{"formula": "tin gold indium antimonide (SnAu2InSb2)", "sg": "P-4m2", "xc": "r2SCAN-L", "remark": "doubtful", "average DOS within approximately ±0.2 eV of the Fermi level [states/eV per atom]": 0.522}
{"formula": "BaLaIr2Ge6", "sg": "Amm2", "xc": "optPBE-vdW", "average DOS within approximately ±0.2 eV of the Fermi level [states/eV per atom]": 0.357}